AlPO4 with the CAN topology at 351 K and 3.7 bar | PBE-D3(BJ) | framework energy above the quartz analogue 10.4 kJ/mol per T
SiO2 (ATO, 380 K, 4 bar) | PBE-D3(BJ) | framework energy above the quartz analogue 8.5 kJ/mol per T
GeO2 with the ATS framework at 265 K and 8 bar | PBE-D3(BJ) | framework energy above the quartz analogue 13.8 kJ/mol per T